Computed values

| Crystal | Symmetry | Case | Functional | Remark | Theoretical band gap [eV] | experimental value |
|---|---|---|---|---|---|---|
| Sc2Ge0.2Si1.8O7 | C2/m | random alloy | hybrid DFT (HSE06) | - | 6.4 | - |
| PmTh2Pd | Cmcm | - | DFT (r2SCAN) | 4f levels left out | 0.0 | - |
| CuGa0.25B0.75S2 | I-42d, tetragonal | random mixed crystal | hybrid DFT (HSE06) | - | 2.9 | - |
| PbTeSe (Se content 11.4%) | Fm-3m, cubic | random mixed crystal | hybrid DFT (HSE06) | - | 1.1 | - |
| As2S0.75Se2.25 | P21/c, monoclinic | random mixed crystal | hybrid DFT (HSE06) | - | 2.1 | - |
| La5Nb2O12 | C2/m | - | DFT (r2SCAN) | - | 1.0 | - |
| Lu0.25Gd1.75O3 | Ia-3 | random alloy | hybrid DFT (HSE06) | - | 5.2 | - |
| orthorhombic CaTiO3 | Pnma | - | DFT (r2SCAN) | - | 2.8 | band gap = 3.49 eV |
| AlPAs (As content 63.1%) | F-43m, cubic | random mixed crystal | hybrid DFT (HSE06) | - | 2.1 | - |
| Ba3SrNb2O9 | P-3m1, trigonal | - | DFT (r2SCAN) | - | 3.5 | - |
| ScV0.75P0.25O4 | I41/amd | random alloy | hybrid DFT (HSE06) | - | 4.3 | - |
| Cd0.629Zn0.371Te | F-43m | random alloy | hybrid DFT (HSE06) | - | 1.8 | - |
| TiV3O7 | P1 | random alloy | hybrid DFT (HSE06) | - | 1.5 | - |
| Hg4SeS3 | Pmn21 | - | r2SCAN+rVV10 | - | 0.0 | - |
| BaIrP | P213, cubic | - | DFT (r2SCAN) | - | 0.0 | - |
| TeS2 | P-3m1, trigonal | - | r2SCAN+rVV10 | - | 0.4 | - |